First-principles data

DFT-HSE06 predicts that Cl on O's site next to a vacancy of O in Cu2O (space group Pn-3m) (remark: the host may rearrange around Cl_O(-1)) has a binding energy of the complex for E<sub>F</sub> at the CBM (positive if bound) of 0.31 eV.

DFT-r2SCAN gives the (110) facet of polar orthorhombic zirconia (terminated by 2 O, with O beneath) a surface relaxation Δz of the outer O atoms (relative to the slab center, outward positive) of -0.04 Å.

DFT-r2SCAN gives the (111) facet of Mo<sub>4</sub>Co<sub>2</sub>C (space group Fd-3m) (terminated by 3 Co, with 3 Mo beneath and, on the other side, terminated by 3 Mo, with MoC<sub>3</sub> beneath) an average surface energy of 2.61 J m⁻² and an isotropic part of the mean tensile surface stress of 3.7 N/m.

DFT-r2SCAN predicts that the (100) facet of TTCP (tetracalcium phosphate) (terminated by Ca (out of CaO), with Ca, O (out of CaO), 2 O and O beneath) has a surface relaxation Δz of the outer Ca atoms (relative to the slab center, outward positive) of -0.49 Å.